Computed values

Formula; Case; Theory; Remark; Distance from the sheet's mid-plane [Å]
single Ni atom on suspended monolayer h-BN with a B monovacancy, 2% biaxial tension applied; where it lands; r²SCAN+rVV10; this method missed its lab check; 0.77